{"compound": "InAsO4", "space_group": "C2221", "method": "r2SCAN", "maximum zone-centre phonon frequency ω_max of the modelled cell [cm-1]": 895.1}
{"compound": "Mg₈Te₇O", "space_group": "P3m1", "method": "r2SCAN", "maximum zone-centre phonon frequency ω_max of the modelled cell [cm-1]": 425.6, "E_mix (ref. MgTe and MgO, both P63mc) [meV atom⁻¹]": 107.6}
{"compound": "Ac2Lu2TeS5", "space_group": "Amm2", "method": "PBEsol", "maximum zone-centre phonon frequency ω_max of the modelled cell [cm-1]": 330.9, "E_mix (ref. AcLuS₃ and AcLuTe₃, both Cmcm) [meV atom⁻¹]": 58.03}
{"compound": "RhNiMgIn", "space_group": "Pmmm", "method": "MACE-MPA-0 (machine-learned potential)", "maximum zone-centre phonon frequency ω_max of the modelled cell [cm-1]": 292.9}
{"compound": "RaCaBr4", "space_group": "C2/m", "method": "r2SCAN", "maximum zone-centre phonon frequency ω_max of the modelled cell [cm-1]": 169.6}
{"compound": "CsBrF2", "space_group": "C2/m", "method": "r2SCAN", "maximum zone-centre phonon frequency ω_max of the modelled cell [cm-1]": 452.9}
{"compound": "CaMgSe₂", "space_group": "Cmcm", "method": "PBEsol", "maximum zone-centre phonon frequency ω_max of the modelled cell [cm-1]": 307.6}
{"compound": "LaSe2Cl2", "space_group": "C2/m", "method": "rVV10", "maximum zone-centre phonon frequency ω_max of the modelled cell [cm-1]": 309.2}
{"compound": "AlAsSiSe", "space_group": "P3m1", "method": "PET-OMat-S+D3(BJ) (machine-learned potential)", "maximum zone-centre phonon frequency ω_max of the modelled cell [cm-1]": 490.8}
{"compound": "Sn5Si3", "space_group": "Cm", "method": "GFN1-xTB (tight binding)", "maximum zone-centre phonon frequency ω_max of the modelled cell [cm-1]": 356.1}
{"compound": "RbKCd₂Cl₄Br₂", "space_group": "I4/mmm", "method": "HSE06", "maximum zone-centre phonon frequency ω_max of the modelled cell [cm-1]": 266.3}
{"compound": "ZrSn₃O₈", "space_group": "Cm", "method": "HSE06", "maximum zone-centre phonon frequency ω_max of the modelled cell [cm-1]": 883.8, "E_mix (ref. SnO₂ and ZrO₂, both C2/m) [meV atom⁻¹]": -1.765}
{"compound": "InTaO₄ (indium tantalate)", "space_group": "P2₁/c", "method": "PBEsol", "maximum zone-centre phonon frequency ω_max of the modelled cell [cm-1]": 836.1}
{"compound": "RbKHgSe", "space_group": "I4̄m2", "method": "PBEsol", "maximum zone-centre phonon frequency ω_max of the modelled cell [cm-1]": 114.8}
{"compound": "Be₃ZnSe₄", "space_group": "P4̄3m", "method": "PBEsol", "maximum zone-centre phonon frequency ω_max of the modelled cell [cm-1]": 556.6, "E_mix (ref. ZnSe and BeSe, both F4̄3m) [meV atom⁻¹]": 21.91}
{"compound": "Cs₂WO₂S₂", "space_group": "C2/c", "method": "r2SCAN", "maximum zone-centre phonon frequency ω_max of the modelled cell [cm-1]": 902.8}